DFT results

An O atom (of a hydroxyl; neighbours Ga at 1.98 Å (which has 4 O), Zn at 2.25 Å (5 O), In at 2.29 Å (6 O); H at 0.975 Å; 0.97 Å from the defect) at interstitial H (charge +1; as a hydroxyl; nearest metals Ga at 2.4 Å, Zn at 2.6 Å, Zn at 2.7 Å, In at 2.7 Å and Ga at 3.0 Å) in amorphous In-Ga-Zn oxide (In:Ga:Zn = 2:1:3) was studied in HSE06 ΔSCF on r²SCAN geometries (remark: a learned potential made the glass; without the cell's charged background, about 0.2 eV higher per unit of positive charge), where its O 1s core-level binding energy shift relative to the O average in the defect-free film equals 1.87 eV. Within PBEsol ΔSCF on HSE06 geometries, an O atom (bonded to 3 Si at 1.82 to 1.90 Å; 2.6 Å from the defect's centre; 0.4 Å into the 4H-SiC from the interface at the C face (000-1) of 4H-SiC) at a Si vacancy (charge +2; 1.4 Å into the 4H-SiC from the interface at the C face (000-1) of 4H-SiC) in a stack of SiO2/4H-SiC (polar faces) (remark: atoms' shifts narrowly missed their lab check; one small model of the interface; atoms move off their sites; includes this model's interface dipole) is found to have a ΔE_B(O 1s) referenced to the average line position inside the a-SiO2 layer without the defect of 1.81 eV, an oxygen 1s chemical shift excluding final-state screening, referred to the average photoemission line inside the amorphous SiO2 film without the defect of 3.21 eV and a final-state contribution to the O 1s core-level shift relative to the mean line inside defect-free amorphous SiO2 of -1.40 eV. Within HSE06 ΔSCF on r²SCAN geometries, Si on La's site next to interstitial H in hexagonal La2O3 in P-3m1 (charge -2, atom: O with 1 Si at 1.72 Å and 3 La at 2.50 to 2.77 Å, 1.7 Å from the defect) (remark: such values missed their lab check) is found to have an oxygen 1s core-electron binding energy minus its value at the same site in the defect-free lattice of 0.52 eV and a ΔE_B(O 1s) relative to the perfect-crystal O site average of 0.65 eV. Within PBEsol ΔSCF on r²SCAN+rVV10 geometries, an O atom (in C4H11O3Si; bonded to C and Si; accepting an H bond from O) of the adsorbed product of the step O-Si(OEt)3* + H2O → O-Si(OH)(OEt)2* + EtOH (earlier: Si(OEt)4 binds at O-H and loses OEt as EtOH) on amorphous InGaZnO4 with 6.9 OH groups/nm² (adsorption density 0.86 nm⁻²) (remark: not checked against measurements; one small patch, and a learned potential made the glass; the surface is metastable, as it has a lower form; the product may have lower forms) is found to have a ΔBE(O 1s) vs. O bonded to C and Si in TEOS(g) of -0.85 eV. An O atom (bonded to 2 Si at 1.62 to 1.65 Å with an angle of 127°; 2.8 Å from the defect's centre; 4.3 Å into the amorphous SiO2 from the electrode's outer plane) at N on O's site (1.9 Å into the amorphous SiO2 from the electrode's outer plane) in a stack of amorphous SiO2 between TiN(001) electrodes with 1.7 more O per nm² was studied in LAK ΔSCF on r²SCAN geometries (remark: atoms' shifts narrowly missed their lab check; one small model of the interface; the shift's zero is unsure by a few tenths of an eV), where its O 1s core-level shift (CLS) referenced to the average binding energy 3 to 5.5 Å from the metal in amorphous SiO2 with the defect absent equals -0.28 eV. An O atom (of a hydroxyl; neighbours Zn at 2.04 Å (which has 4 O), Zn at 2.06 Å (4 O), In at 2.47 Å (6 O); H at 0.989 Å; 0.99 Å from the defect) at interstitial H (charge +1; as a hydroxyl; nearest metals Zn at 2.4 Å, Zn at 2.4 Å, Zn at 2.5 Å, In at 2.7 Å and Zn at 2.7 Å) in a-In-Zn-O (cation ratio In:Zn = 1:5) was studied in r²SCAN ΔSCF (remark: a learned potential made the glass; without the cell's charged background, about 0.2 eV higher per unit of positive charge), where its O 1s core-level binding energy shift relative to the O average in the defect-free film equals 1.15 eV. An O atom (in C2H3O2; bonded to C, and to Zn of the surface; one of 2 alike) of reacted acetic acid (split into C2H3O2 (on Zn) and H (on F)) on fluorinated wurtzite ZnO(0001), with 5.6 bridging F per nm² (adsorption density 0.92 nm⁻²) was studied in r²SCAN ΔSCF on r²SCAN+rVV10 geometries (remark: not checked against measurements; the slab has an unscreened polarization field; other products may be lower), where its O 1s XPS chemical shift referenced to the O atom bonded to C in the free AcOH molecule equals -0.98 eV, its initial-state term of ΔE_B(O 1s) relative to O attached to C in AcOH gas equals 1.03 eV and its screening contribution to the O 1s binding energy shift with respect to O bound to C in gaseous AcOH equals -2.01 eV. An O atom (bonded to C, and to Ga of the surface) of intact adsorbed HCOOH on bare (110) face of GaAs (adsorption density 0.74 nm⁻²) was studied in r²SCAN ΔSCF on r²SCAN+rVV10 geometries (remark: not checked against measurements; less sure, as electrons probably drifted into a level that the hole pulls down), where its O 1s XPS chemical shift referenced to the O atom bonded to C in the free HCOOH molecule equals -0.97 eV and its screening contribution to the O 1s binding energy shift with respect to O bound to C in gaseous HCOOH equals -2.80 eV. An O atom (neighbours Ga at 1.90 Å (which has 5 O), Ga at 1.91 Å (5 O), In at 2.15 Å (5 O)) in a-In-Ga-O (cation ratio In:Ga = 1:2) (no defects, quench #5) was studied in r²SCAN ΔSCF (remark: not checked against measurements; a learned potential made the glass), where its O 1s core-level binding energy shift relative to the O average in the defect-free film equals -0.65 eV. Within PBEsol ΔSCF on r²SCAN+rVV10 geometries, an O atom (bonded to H and C, and to Hf of the surface; donating an H bond to O) of intact adsorbed EtOH on hydroxylated m-HfO2(001) at a bridging OH coverage of 7.6 nm⁻² (adsorption density 0.95 nm⁻²) (remark: not checked against measurements) is found to have a ΔE_B O 1s relative to gas-phase EtOH O bonded to H and C of -0.32 eV. Within LAK ΔSCF on r²SCAN geometries, an O atom (neighbours In at 2.10 Å (which has 3 O), In at 2.10 Å (5 O), In at 2.24 Å (6 O); 2.3 Å from the defect) at an O vacancy (charge 0; the missing O was bonded to 4 In; nearest metals In at 1.4 Å, In at 2.0 Å, In at 2.4 Å, In at 2.8 Å and Zn at 3.7 Å) in a-In-Zn-O (cation ratio In:Zn = 2:1) (remark: not checked against measurements; a learned potential made the glass) is found to have an O 1s core-level binding energy shift relative to the O average in the defect-free film of -0.15 eV. An O atom (bonded to 3 Al at 1.75 to 1.82 Å; 3.5 Å from the defect's centre; 3.4 Å into the amorphous Al2O3 from the interface) at an O vacancy with added 2 H (charge +2; 0.4 Å into the amorphous Al2O3 from the interface) in a stack of amorphous Al2O3 on an amorphous SiO2 substrate was studied in PBEsol ΔSCF on HSE06 geometries (remark: atoms' shifts narrowly missed their lab check; one small model of the interface; includes a wider rearrangement of the stack), where its O 1s core-level shift relative to the same atom in the defect-free structure equals 1.85 eV, its initial-state O 1s binding energy shift relative to the same atom in the defect-free structure equals 1.75 eV and its O 1s chemical shift due to final-state effects, relative to the same atom in the defect-free system equals 0.10 eV. Within HSE06 ΔSCF, an O atom (bonded to 3 Zr at 2.06 to 2.11 Å; 3.5 Å from the defect's centre; 4.9 Å into the amorphous ZrO2 from the interface) at interstitial H (charge +1; 5.1 Å into the amorphous ZrO2 from the interface) in a stack of amorphous ZrO2 on amorphous Al2O3 (remark: atoms' shifts narrowly missed their lab check; one small model of the interface; includes a wider rearrangement of the stack) is found to have an O 1s core-level shift relative to the same atom in the defect-free structure of 0.05 eV. Within PBEsol ΔSCF on r²SCAN geometries, C on O's site next to La on Zr's site in monoclinic ZrO2 in P21/c (charge -1, on the O site with 4 Zr at 2.15 to 2.27 Å, atom: O with 2 Zr at 1.99 to 2.10 Å and 1 La at 2.32 Å, 2.3 Å from the defect) (remark: such values missed their lab check) is found to have an oxygen 1s core-electron binding energy minus its value at the same site in the defect-free lattice of -0.56 eV and a ΔE_B(O 1s) relative to the perfect-crystal O site average of -0.79 eV. Within LAK ΔSCF on r²SCAN geometries, an O atom (neighbours Ga at 1.92 Å (which has 4 O), Zn at 1.95 Å (4 O), Ga at 2.00 Å (5 O), Ga at 2.01 Å (4 O); 2.87 Å from the defect) at an O vacancy (charge 0; the missing O was bonded to 2 Ga; nearest metals Ga at 1.7 Å, Ga at 1.7 Å, Zn at 2.7 Å, Ga at 2.9 Å and Zn at 3.1 Å) in amorphous In-Ga-Zn-O (In:Ga:Zn = 1:4:1) (remark: not checked against measurements; a learned potential made the glass) is found to have an O 1s core-level binding energy shift relative to the O average in the defect-free film of 0.58 eV. Within r²SCAN ΔSCF, an O atom (neighbours In at 2.06 Å (which has 6 O), In at 2.11 Å (6 O), In at 2.13 Å (6 O); 3.42 Å from the defect) at an O vacancy with one H 2.3 Å away (charge -1; as H on metal; the missing O was bonded to 3 In; the metals nearest to the vacant site are In at 1.3 Å, In at 2.0 Å, In at 2.5 Å, In at 3.7 Å and In at 3.8 Å) in a-In-Ga-O (cation ratio In:Ga = 3:1) (remark: not checked against measurements; a learned potential made the glass; the structure isn't a minimum in HSE06; it may ionize in a larger cell; metals trap two of the electrons, and in HSE06 such forms are almost never as stable as charge +1; without the cell's charged background, about 0.2 eV higher per unit of positive charge) is found to have an O 1s core-level binding energy shift relative to the O average in the defect-free film of -0.72 eV. The H–H complex (H_i–H_i) in bixbyite Sc2O3 (charge 0, atom: O with 4 Sc at 2.07 to 2.17 Å, 2.2 Å from the defect) was studied in HSE06 ΔSCF on r²SCAN geometries (remark: such values missed their lab check), where its change in oxygen 1s binding energy from its perfect-crystal value equals -0.09 eV. Within r²SCAN ΔSCF on HSE06 geometries, an O atom (bonded to 3 Hf at 2.05 to 2.14 Å; 0.4 Å from the defect's centre; 3.2 Å into the monoclinic HfO2 from the interface) at an O vacancy (charge +2; 3.5 Å into the monoclinic HfO2 from the interface) in a stack of m-HfO2(001) on a-SiO2 (remark: atoms' shifts narrowly missed their lab check; one small model of the interface; atoms move off their sites; the defect has rebonded away from its first site) is found to have an O 1s core-level shift relative to the same atom in the defect-free structure of 1.13 eV. Within LAK ΔSCF on r²SCAN geometries, an O atom (of a hydroxyl; neighbours Ga at 1.87 Å (which has 4 O), In at 2.17 Å (6 O); H at 0.983 Å; 0.98 Å from the defect) at interstitial H (charge +1; as a hydroxyl; nearest metals Ga at 2.3 Å, In at 2.6 Å, In at 2.8 Å, Ga at 3.1 Å and In at 3.2 Å) in amorphous In-Ga-Zn-O (In:Ga:Zn = 2:1:1) (remark: a learned potential made the glass; includes a lasting rearrangement of the glass; without the cell's charged background, about 0.2 eV higher per unit of positive charge) is found to have an O 1s core-level binding energy shift relative to the O average in the defect-free film of 1.74 eV. An O atom (bonded to 2 Si at 1.64 Å with an angle of 145°; 5.0 Å from the defect's centre; 0.7 Å into the Si from the interface) at P on Si's site with added H (charge 0; 3.2 Å into the Si from the interface) in a stack of SiO2 layer on the (001) surface of silicon was studied in HSE06 ΔSCF (remark: atoms' shifts narrowly missed their lab check; one small model of the interface), where its O 1s core-level shift relative to the same atom in the defect-free structure equals 0.02 eV. Within HSE06 ΔSCF on r²SCAN geometries, an O atom (neighbours Ga at 1.91 Å (which has 3 O), Zn at 2.00 Å (4 O), Zn at 2.00 Å (4 O), Zn at 2.17 Å (4 O); 2.48 Å from the defect) at an O vacancy (charge 0; the missing O was bonded to 1 Ga and 3 Zn; nearest metals Ga at 1.4 Å, Zn at 1.7 Å, Zn at 2.0 Å, Zn at 2.3 Å and Zn at 3.4 Å) in a-Ga-Zn-O (cation ratio Ga:Zn = 1:5) (remark: not checked against measurements; a learned potential made the glass) is found to have an O 1s core-level binding energy shift relative to the O average in the defect-free film of 0.22 eV. Within HSE06 ΔSCF on r²SCAN geometries, an O atom (neighbours Ga at 1.88 Å (which has 4 O), In at 2.18 Å (5 O), In at 2.19 Å (6 O), In at 2.22 Å (5 O); 3.11 Å from the defect) at interstitial H (charge -1; as H on metal; nearest metals In at 1.9 Å, In at 2.3 Å, Ga at 3.0 Å, Ga at 3.1 Å and In at 3.2 Å) in amorphous In-Ga oxide (In:Ga = 2:1) (remark: not checked against measurements; a learned potential made the glass; usually not the lowest form at this charge; without the cell's charged background, about 0.2 eV higher per unit of positive charge) is found to have an O 1s core-level binding energy shift relative to the O average in the defect-free film of 0.51 eV. An O atom (bonded to 3 Al at 1.73 to 2.03 Å; 3.3 Å from the defect's centre; 2.5 Å into the amorphous Al2O3 from the interface) at a Si dangling bond (backed by two Si and one O) (charge -1; 0.6 Å into the Si from the interface) in a stack of Al2O3 layer on the (001) surface of silicon was studied in PBEsol ΔSCF on HSE06 geometries (remark: atoms' shifts narrowly missed their lab check; one small model of the interface), where its O 1s core-level shift relative to the same atom in the defect-free structure equals -0.31 eV, its initial-state O 1s binding energy shift relative to the same atom in the defect-free structure equals -0.16 eV and its O 1s chemical shift due to final-state effects, relative to the same atom in the defect-free system equals -0.15 eV. Within HSE06 ΔSCF, an O atom (bonded to 3 Al at 1.77 to 1.87 Å; 4.3 Å from the defect's centre; 4.6 Å into the amorphous Al2O3 from the interface) at an O vacancy (charge 0; 0.4 Å into the amorphous Al2O3 from the interface) in a stack of amorphous Al2O3 on an amorphous InGaZnO4 substrate (remark: atoms' shifts narrowly missed their lab check; one small model of the interface; includes a wider rearrangement of the stack) is found to have a ΔE_B(O 1s) referenced to the average line position inside the a-Al2O3 layer without the defect of -0.79 eV. Within PBEsol ΔSCF on r²SCAN+rVV10 geometries, an O atom (in CH2O; bonded to C, and to 2 Ta of the surface) of the adsorbed product of the step OMe* → H2C=O* + H* (earlier: OMe is adsorbed alone) on bare Ta(110) (coverage 0.81 per nm²) (remark: not checked against measurements; the product may have lower forms) is found to have a core-level O 1s binding-energy shift (relative to O bonded to H and C in gaseous MeOH, after adding the adsorbate-free surface's work function) of -2.61 eV. The Hf–Sr complex (Hf_Al–Sr_La) in rhombohedral perovskite AlLaO3 (charge 0, atom: O with 1 Al at 1.85 Å, 1 Hf at 2.01 Å, 3 La at 2.53 to 2.99 Å and 1 Sr at 2.79 Å, 2.0 Å from the defect) was studied in PBEsol ΔSCF on r²SCAN geometries (remark: such values missed their lab check), where its change in oxygen 1s binding energy from its perfect-crystal value equals 0.24 eV. An O atom (bonded to 1 Ga at 2.00 Å and 3 Hf at 2.10 to 2.31 Å; 2.4 Å from the defect's centre; 1.5 Å into the amorphous HfO2 from the interface) at an O vacancy (charge 0; 2.0 Å into the amorphous HfO2 from the interface) in a stack of amorphous HfO2 on an amorphous InGa3Zn2O8 substrate was studied in r²SCAN ΔSCF on HSE06 geometries (remark: atoms' shifts narrowly missed their lab check; one small model of the interface; this charge may be bound only by the small cell), where its ΔE_B(O 1s) referenced to the average line position inside the a-HfO2 layer without the defect equals 0.89 eV. Within r²SCAN ΔSCF, the H–H complex (H_i–H_i) in alpha-quartz GeO2 (charge 0, atom: O with 2 Ge at 1.74 to 1.75 Å, 2.2 Å from the defect) (remark: such values missed their lab check) is found to have a change in oxygen 1s binding energy from its perfect-crystal value of -0.13 eV, an initial-state term of ΔE_B(O 1s) (defective minus perfect crystal) of -0.16 eV and a core-hole screening component of the oxygen 1s XPS chemical shift vs. the defect-free crystal of 0.03 eV. An O atom (bonded to C, and to Si of the surface; one of 2 alike) of intact adsorbed Mo(CO)6 on clean β-Si3N4(0001) surface (adsorption density 0.67 nm⁻²) was studied in PBEsol ΔSCF on r²SCAN+rVV10 geometries (remark: not checked against measurements; the surface is metastable, as it has a lower form; at best metastable, as a reacted form is lower), where its shift in O 1s binding energy from O bonded to C in gaseous hexacarbonylmolybdenum equals -1.68 eV. Within LAK ΔSCF on r²SCAN geometries, an O atom (of a hydroxyl; neighbours Ga at 2.05 Å (which has 6 O), Ga at 2.12 Å (5 O), Ga at 2.19 Å (5 O); H at 0.979 Å; 0.98 Å from the defect) at interstitial H (charge +1; as a hydroxyl; nearest metals Ga at 2.5 Å, Ga at 2.5 Å, Ga at 2.6 Å, Ga at 2.8 Å and Ga at 2.8 Å) in non-crystalline Ga2O3 (remark: a learned potential made the glass; without the cell's charged background, about 0.2 eV higher per unit of positive charge) is found to have an O 1s core-level binding energy shift relative to the O average in the defect-free film of 1.29 eV. Within PBEsol ΔSCF on r²SCAN geometries, the La–vacancy complex (La_Zr–V_O) in zircon (ZrSiO4) (charge -1, atom: O with 1 Si at 1.61 Å, 1 Zr at 2.17 Å and 1 La at 2.36 Å, 2.4 Å from the defect) (remark: such values missed their lab check) is found to have a change in oxygen 1s binding energy from its perfect-crystal value of -0.63 eV. Within r²SCAN ΔSCF, an O atom (of a hydroxyl; neighbours Ga at 1.85 Å (which has 4 O), In at 2.12 Å (6 O); H at 1.019 Å; 1.02 Å from the defect) at interstitial H (charge +1; as a hydroxyl; nearest metals Ga at 2.4 Å, Ga at 2.5 Å, In at 2.5 Å, Ga at 2.7 Å and Ga at 3.3 Å) in amorphous In-Ga oxide (In:Ga = 1:5) (remark: a learned potential made the glass; without the cell's charged background, about 0.2 eV higher per unit of positive charge) is found to have an O 1s core-level binding energy shift relative to the O average in the defect-free film of 0.69 eV.